Computed values

Na2Ag3Cl5 in C2/m by PBEsol => formation energy from the elements -0.99 eV per atom
Nb2CAl in R-3m, No. 166 by r²SCAN => density of states N(E) averaged over approximately EF ± 0.4 eV 0.543 states/eV per atom
InGaZnO4 (indium gallium zinc oxide) in R3m, No. 160 by r2SCAN+D3(BJ) => V/N 11.6 A^3/atom
(11-20) Al3GaAsSb3 surface in R3m, No. 160, 6.5 Å film by PBE => surface formation energy 0.54 J m⁻²
(110) zinc blende SiGe surface, 15.9 Å film, hydrogen-capped by LDA => valence band maximum below the vacuum level 4.57 eV
WSSe in P-3m1, No. 164, two-dimensional crystal, 4 layers by LDA => energy of cleavage 0.21 J m⁻²
IrO2 (iridium(IV) oxide) in P42/mnm, No. 136, neutral O vacancy (V_O), 24-atom cell, Ir-rich by MACE-MPA-0 (machine-learned potential) => energy of formation 2.46 eV
(010) Al2InLu2As surface in Amm2, No. 38, 4.2 Å film by PBE+D3 => density of states N(E) averaged over approximately EF ± 0.2 eV 0.633 states/eV per atom
SnSi2Ge3 in P3m1, No. 156 by PBEsol (remark: doubtful) => density of states N(E) averaged over approximately EF ± 0.2 eV 0.056 states/eV per atom
(010) TiHfSi4 surface in Amm2, No. 38, 5.4 Å film by PBE (remark: doubtful) => density of states N(E) averaged over approximately EF ± 0.2 eV 0.831 states/eV per atom
TiTa2NbAl12 in Pmmm, neutral Nb-on-Al antisite (site 1 of 6), 32-atom cell, from the pure elements by AM05 (remark: doubtful: it includes the strain energy of another functional's geometry) => energy of formation 0.71 eV
(111) L12 PtFe3 surface in Pm-3m, No. 221, 4.3 Å film by vdW-DF-cx => density of states N(E) averaged over approximately EF ± 0.2 eV 1.202 states/eV per atom, spin polarization ratio near the Fermi energy -63.09 %, maximum site-projected spin moment 2.973 μB
Sn2SSe in Pmn21 by PBE => formation energy from the elements -0.44 eV per atom
(110) HgY surface in Pm-3m, No. 221, 15.6 Å film by r²SCAN => density of states N(E) averaged over approximately EF ± 0.2 eV 0.883 states/eV per atom
willemite-II trisilicon tetranitride, neutral N vacancy (V_N), 28-atom cell by HSE06 => theoretical width of the largest electronic gap close to EF 2.474 eV, theoretical occupied-unoccupied gap 0.000 eV, total spin moment ms of the cell 1 μB, maximum site-projected spin moment 0.098 μB; vs experimental value: undoped Si3N4 (amorphous): band gap = 5.0 eV (approximate value)
rock-salt LaSb in Fm-3m, (001) surface, 9.8 Å film by PBE (remark: doubtful) => density of states N(E) averaged over approximately EF ± 0.2 eV 0.086 states/eV per atom
BN (boron nitride) in F-43m, No. 216, (110) face, 9.0 Å film by RPBE => valence band maximum below the vacuum level 6.52 eV
Ti4PbCaBa2O12 in I4mm, No. 107 by r²SCAN => theoretical E_gap 2.21 eV
Co2HfSi2 in I4/mmm, (100) surface, 5.5 Å film by PBEsol => surface formation energy 2.85 J m⁻²
Ga2Al3As5 in Cm by r²SCAN => electron effective mass m* 0.10 m_e
YNbO4 (yttrium orthoniobate) in P2/c, No. 13, neutral Nb vacancy (V_Nb), 24-atom cell by r²SCAN => total spin moment ms of the cell 5 μB, maximum site-projected spin moment 0.883 μB
W3Ge2Si4 in Fmm2 by PBE => cell length a 4.625 angstrom, cell length b 13.88 angstrom, c 8.009 angstrom
PdCo3 in Imm2, No. 44 by SevenNet-l3i5 (machine-learned potential) => lowest Γ-point phonon frequency excluding acoustic modes (imaginary reported as negative) 24.53 1/cm
(11-20) GaInS3 surface in R3c, No. 161, 6.4 Å film by PBEsol => surface formation energy 0.40 J m⁻²